First-principles data

Calculations on the reaction Ta((CH3)3CN)(N(CH3)2)(NH3)* → Ta((CH3)3CN)(N(CH3)2)* + NH3* on N-terminated ε-TaN(10-11) with RPBE//rev-vdW-DF2 yield an activation barrier from the adsorbed reactant of 0.53 eV.
With r2SCAN+rVV10//rev-vdW-DF2, we obtain for the surface reaction SiH₃SiH₂SiH₂_ads → SiH₃SiH₂_ads + SiH₂_ads on tetragonal MoSi₂(112), Si termination (remark: the same calculation in rev-vdW-DF2 missed its lab check) an activation barrier from the adsorbed reactant of 0.63 eV.